Q: What does GGA-PBEsol give for a (101̄0)-oriented MoSiC₂ surface (space group P6₃mc, No. 186) (13.4 Å film)?
A: The average nearest-neighbor distance ⟨dNN⟩ is 1.900 angstrom, the separation of the film's two opposite outermost atomic planes is 12.31 angstrom and the minimum nearest-neighbour distance is 1.801 angstrom.

Task: estimate the LDA result for a (100)-oriented Ti₄CN surface (space group I4̄m2, No. 119) (6.2 Å film).
Answer: workfunction 3.64 eV

Task: estimate the GGA-PBEsol result for yttrium replacing zirconium in HfZr (space group P6̄m2, No. 187) (under -3% of biaxial strain in the (0001) plane, 1 in 18).
Answer: density of electronic states g(E) within roughly 0.4 eV on either side of the Fermi level 1.100 states/eV per atom

Task: estimate the revPBE result for Ta₂WPtSi₃Ge (space group Pm, No. 6).
Answer: density of electronic states g(E) within roughly 0.4 eV on either side of the Fermi level 0.569 states/eV per atom

Task: estimate the GGA-PBE result for a neutral oxygen vacancy (site 1 of 3) in Hf₃TiO₈ (space group C222, No. 21) (36-atom cell).
Answer: average outward displacement of the defect's nearest neighbors -0.016 angstrom and maximum displacement of a host atom from its unrelaxed position 0.110 angstrom

Task: estimate the GGA-PBEsol result for a (110)-oriented anatase HfO₂ surface (space group I4₁/amd, No. 141) (7.0 Å film).
Answer: surface energy σ 1.90 J m⁻²

Q: What does PBE+U give for Cu₃O₄ (space group Fd3̄m, No. 227)?
A: The magnetization M is 0.48 μB per atom.

Task: estimate the GGA-PBE result for iron replacing platinum in PtCo₂Ni (space group P3m1, No. 156) (25% Fe).
Answer: density of electronic states g(E) within roughly 0.4 eV on either side of the Fermi level 0.941 states/eV per atom, degree of spin polarisation around EF -57.70 %, net spin magnetization integrated over the cell 19.93 μB and largest on-site spin moment 2.698 μB